[DFT-r2SCAN] NiTa4N3 (P63/mmc): crystal density = 14.54 g/cc, E_compound − E_competing phases = 275 meV per atom, E_coh = 7.20 eV atom⁻¹, N(EF) = 0.62 per eV per atom
[DFT-r2SCAN] BeB9O13(OH)3 (P1): compression modulus = 153 GPa